[PET-MAD-S 1.6 (machine-learned potential)] tetragonal Al2 Ti1 in I4_1/amd: E_f = -0.47 eV atom⁻¹
[SevenNet-l3i5 (machine-learned potential)] Sr2Mn4SiGe3 in Amm2 (remark: doubtful: it relaxed to a cell whose proportions differ from the given one's by over 8%): E_f = -0.34 eV atom⁻¹
[r2SCAN+D4] monoclinic In2 Po5 in C2/m, atomically thin sheet, 1-layer: E_f = -0.12 eV atom⁻¹
[PET-OMat-S (machine-learned potential)] Au6Ag2Ge in Cmmm: E_f = 0.00 eV atom⁻¹
[PET-MAD-S 1.6 (machine-learned potential)] ZrReS4 in C2/m, sheet, 1 layer (remark: doubtful: it includes the strain energy of another functional's geometry): E_f = -1.04 eV atom⁻¹
[PET-MAD-S 1.6+D3(BJ) (machine-learned potential)] Pb3Cd2S5 in C2/m: E_f = -0.75 eV atom⁻¹
[MACE-MPA-0 (machine-learned potential)] orthorhombic Ag1 Cs4 Cu3 O4 in Fmm2: E_f = -1.01 eV atom⁻¹
[rVV10] monoclinic S1 Se3 Sn1 V1 in Pm, atomically thin sheet, 1-layer: E_f = -0.37 eV atom⁻¹
[HSE06] trigonal Al3 Co1 in P-3m1 (remark: doubtful: it includes the strain energy of another functional's geometry): E_f = -0.09 eV atom⁻¹ [measured: Al3 Co1 (phase not stated): formation enthalpy = -36.4 kcal/mol (298 K)]
[r2SCAN] CsNa2Li3Bi2 in P3m1: E_f = -0.51 eV atom⁻¹
[LDA] cubic Fe1 Mn1 Ti2 in Fm-3m (remark: doubtful: it includes the strain energy of another functional's geometry): E_f = -0.41 eV atom⁻¹
[r2SCAN+SOC] monoclinic Hf1 In2 Ru8 Sc5 in P2/m (remark: doubtful: it includes the strain energy of another functional's geometry): E_f = -0.52 eV atom⁻¹
[PET-OMAD-S (machine-learned potential)] In8Se in I4/mmm: E_f = -0.04 eV atom⁻¹
[rev-vdW-DF2] rhombohedral Bi2 Cs2 Hg1 Rb2 in R-3m (remark: doubtful: it includes the strain energy of another functional's geometry): E_f = -0.40 eV atom⁻¹
[PBEsol] tetragonal Au4 Nb1 in I4/mmm: E_f = -0.11 eV atom⁻¹
[r2SCAN+D3(BJ)] monoclinic Br6 Cd2 Sn1 in C2/m, atomically thin sheet, 1-layer: E_f = -1.09 eV atom⁻¹
[PET-OMat-S (machine-learned potential)] CsKC2 in Pnma: E_f = 0.20 eV atom⁻¹
[PET-OMat-S (machine-learned potential)] tetragonal Ga2 Ni1 Rh1 Sr1 in I-4m2: E_f = -0.52 eV atom⁻¹
[rev-vdW-DF2] Hf3Zr2S6Se4 in Cm: E_f = -1.57 eV atom⁻¹
[r2SCAN] tetragonal Pt5 Rh4 in I4/mmm: E_f = -0.02 eV atom⁻¹
[optB88-vdW] monoclinic Ge1 Ni3 Pd1 Pt1 Si3 in Pm (remark: doubtful: it includes the strain energy of another functional's geometry): E_f = -0.30 eV atom⁻¹
[PET-MAD-S 1.6 (machine-learned potential)] Sc5GaN6 in P4/mmm: E_f = -1.87 eV atom⁻¹
[HSE06] Zr3Ti4As4 in Immm: E_f = -1.05 eV atom⁻¹
[PBEsol] MnCo6P4 in P-6m2: E_f = -0.66 eV atom⁻¹
[PBEsol] tetragonal In1 Sn3 in I4/mmm: E_f = 0.00 eV atom⁻¹
[LDA] orthorhombic Ge6 Mo2 Nb1 Si2 W1 in Imm2: E_f = -0.29 eV atom⁻¹
[PBEsol] Al3AsSb2 in P63mc: E_f = -0.18 eV atom⁻¹
[SevenNet-0 (machine-learned potential)] tetragonal As1 La1 Ni1 Rh1 Sn1 in P4/nmm: E_f = -0.82 eV atom⁻¹
[PBEsol] Zr5TaRu8Ga2 in P2/m: E_f = -0.61 eV atom⁻¹
[PET-OMat-S (machine-learned potential)] V4AuC3 in P63/mmc: E_f = -0.47 eV atom⁻¹
[LDA] rhombohedral C2 Mo1 Ti1 in R-3m (remark: doubtful: it includes the strain energy of another functional's geometry): E_f = -0.52 eV atom⁻¹
[MACE-MPA-0 (machine-learned potential)] rhombohedral As1 Ca1 Ga2 O7 P1 in R3: E_f = -2.06 eV atom⁻¹